Task: estimate the DFT (r2SCAN) result for Cl6Mg4S5 [P-1, no. 2].
Answer: net moment 0.00 μB/atom

Task: estimate the DFT (r2SCAN) result for Cd2IrPd2Zr2 [I4/mmm, no. 139].
Answer: net moment 0.00 μB/atom

Q: What does DFT (r2SCAN) give for CHfNZr [P4/nmm, no. 129]?
A: The net moment is 0.00 μB/atom.

Q: What does hybrid DFT (HSE06) give for NdBi2CuO4Cl2 [I-4m2] (remark: 4f moments left out)?
A: The net moment is 0.00 μB/atom.

Task: estimate the DFT (r2SCAN) result for N2OSr4 [P2/m, no. 10] (remark: the magnetic order is undecided).
Answer: net moment 0.01 μB/atom

Q: What does DFT (r2SCAN) give for Zr5HgCdPbB8 [P3m1]?
A: The net moment is 0.00 μB/atom.

Task: estimate the LAK result for BeP2Si [I-42d, no. 122].
Answer: net moment 0.00 μB/atom

Task: estimate the DFT (r2SCAN) result for CaLaNaO6W [P21, no. 4].
Answer: net moment 0.00 μB/atom

Q: What does r2SCAN+rVV10 give for RbSe2Ta [P63/mmc, no. 194]?
A: The net moment is 0.00 μB/atom.

Task: estimate the DFT (r2SCAN) result for AmCsSSe2Zn [Cmcm, no. 63] (remark: the magnetic order is undecided).
Answer: net moment 1.00 μB/atom

Task: estimate the DFT (r2SCAN) result for ThCr2Si2-type Ir2LuSi2 [I4/mmm, no. 139].
Answer: net moment 0.00 μB/atom

Q: What does SCAN give for ordered MgSe1.5S0.5 [R-3, no. 148]?
A: The net moment is 0.00 μB/atom.